DFT results

Q: What does DFT-r2SCAN give for trirutile Ta2VO6?
A: The modulus of rigidity is 95 GPa and the elastic modulus (E) is 247 GPa.

Task: estimate the DFT-r2SCAN result for Ti2SnN (space group P6_3/mmc).
Answer: modulus of rigidity 80 GPa and elastic modulus (E) 202 GPa

Q: What does DFT-r2SCAN give for Co2Ga3 (space group P-3m1)?
A: The modulus of rigidity is 76 GPa and the elastic modulus (E) is 192 GPa.

Q: What does DFT-r2SCAN give for Au2TiAl (space group Pmmn)?
A: The modulus of rigidity is 27.5 GPa and the elastic modulus (E) is 77.9 GPa.

Q: What does DFT-r2SCAN give for NiCo2S4 (space group C2/m)?
A: The modulus of rigidity is 59 GPa and the elastic modulus (E) is 146 GPa.

Task: estimate the DFT-r2SCAN result for Ta3Cr3N (space group Fd-3m).
Answer: modulus of rigidity 141 GPa and elastic modulus (E) 358 GPa